Calculations on an adsorbed Sn 6-mer on O-modified W(110) (2×1 adlayer, θ = 1/2, threefold-coordinated sites) (no reaction with the surface) with r2SCAN+rVV10 (remark: this method missed its lab check; the flat form isn't level) yield an E_upright/heaped − E_flat of 0.70 eV.
With RPBE, we obtain for Re ad-cluster of 6 atoms on Rh(111) (no reaction with the surface) (remark: the same calculation in r2SCAN+rVV10 missed its lab check) an E_upright/heaped − E_flat of 0.51 eV.
With rev-vdW-DF2, we obtain for a 3-atom W cluster on α-cristobalite SiO2(101) with 4.9 Si-H per nm² (unreacted with the surface) (remark: the same calculation in r2SCAN+rVV10 missed its lab check; rests on an intact structure that is metastable against reacting with the surface) an E_upright/heaped − E_flat of 0.00 eV.
With r2SCAN+rVV10, we obtain for a cluster of 4 Ni atoms on a single layer of 1T-PtSe₂ (no reaction with the surface) (remark: this method missed its lab check; rests on an intact structure that is metastable against reacting with the surface) an E_upright/heaped − E_flat of -0.44 eV.
With rev-vdW-DF2, we obtain for a 3-atom Mg cluster on Si(111), with one CH3 on each top Si atom (unreacted with the surface) (remark: the same calculation in r2SCAN+rVV10 missed its lab check) an E_upright/heaped − E_flat of 0.15 eV.
With DFT (PBEsol), we obtain for a 5-atom Bi cluster on β-Si3N4(10-10) with 4.5 NH2 and 4.5 NH per nm² (unreacted with the surface) (remark: the same calculation in r2SCAN+rVV10 missed its lab check) an E_upright/heaped − E_flat of -1.16 eV.
With RPBE, we obtain for Cu_4 cluster on TiN(111) with NH at 100% of the next-layer N sites (no reaction with the surface) (remark: the same calculation in r2SCAN+rVV10 missed its lab check; another search's cluster is lower in this method; rests on an intact structure that is metastable against reacting with the surface; an idealized termination) an E_upright/heaped − E_flat of -1.96 eV.
Calculations on a supported Ir_6 cluster on bare m-WO₃(001) (no reaction with the surface) with rev-vdW-DF2 (remark: the same calculation in r2SCAN+rVV10 missed its lab check) yield an E_upright/heaped − E_flat of -2.25 eV.
With rev-vdW-DF2, we obtain for Mn_6 cluster on the clean MgO(100) surface (no reaction with the surface) (remark: the same calculation in r2SCAN+rVV10 missed its lab check) an E_upright/heaped − E_flat of -1.35 eV.
With RPBE, we obtain for Fe ad-cluster of 5 atoms on Cu(111) (no reaction with the surface) (remark: the same calculation in r2SCAN+rVV10 missed its lab check) an E_upright/heaped − E_flat of -0.27 eV.
With rev-vdW-DF2, we obtain for a 4-atom zinc nucleus on the surface of monolayer MoSe₂ (no reaction with the surface) (remark: the same calculation in r2SCAN+rVV10 missed its lab check) an E_upright/heaped − E_flat of -0.04 eV.